First-principles data

PET-OMat-S (machine-learned potential) run on PdLaGeP (P4/nmm, No. 129) (remark: without LO-TO splitting) finished: highest Γ-point phonon frequency = 365 cm⁻¹
PBEsol run on Mo2ZrB4 (Immm, No. 71) (remark: without LO-TO splitting) finished: highest Γ-point phonon frequency = 728 cm⁻¹
PBEsol run on HfGeO4 (P21212) (remark: without LO-TO splitting) finished: highest Γ-point phonon frequency = 770 cm⁻¹
SevenNet-l3i5 (machine-learned potential) run on SnK2RbSb3 (Cm, No. 8) (remark: without LO-TO splitting) finished: highest Γ-point phonon frequency = 126 cm⁻¹
PBEsol run on Ag5SrSe4 (Immm, No. 71) (remark: without LO-TO splitting) finished: highest Γ-point phonon frequency = 174 cm⁻¹
PBEsol run on Al2InP2As (Cm, No. 8) (remark: without LO-TO splitting) finished: highest Γ-point phonon frequency = 435 cm⁻¹
PBEsol run on NiPdLa4 (P4/mcc, No. 124) (remark: without LO-TO splitting) finished: highest Γ-point phonon frequency = 129 cm⁻¹
EAM (force field) run on Cu3Ag5 (I4mm, No. 107) (remark: without LO-TO splitting) finished: highest Γ-point phonon frequency = 212 cm⁻¹
PBEsol run on Mn7Zr6 (R-3m, No. 166) (remark: without LO-TO splitting) finished: highest Γ-point phonon frequency = 278 cm⁻¹
PBEsol run on SnTaNbO6 (Cm) (remark: without LO-TO splitting) finished: highest Γ-point phonon frequency = 806 cm⁻¹
EAM (force field) run on NiPd4Fe4 (I4/mmm, No. 139) (remark: without LO-TO splitting) finished: highest Γ-point phonon frequency = 237 cm⁻¹
PBEsol run on Cu3Pt3Ti2 (R32, No. 155) (remark: without LO-TO splitting) finished: highest Γ-point phonon frequency = 299 cm⁻¹
PET-OMat-S (machine-learned potential) run on InBi3Te6 (Cmc2_1, No. 36) (remark: without LO-TO splitting) finished: highest Γ-point phonon frequency = 170 cm⁻¹
PBEsol run on Pt3Ba (R-3m, No. 166) (remark: without LO-TO splitting) finished: highest Γ-point phonon frequency = 170 cm⁻¹
MACE-MPA-0 (machine-learned potential) run on BeHg2Te3 (Cmc21) (remark: without LO-TO splitting) finished: highest Γ-point phonon frequency = 438 cm⁻¹
PBEsol run on Cu3AgCo3 (R3m, No. 160) (remark: without LO-TO splitting) finished: highest Γ-point phonon frequency = 294 cm⁻¹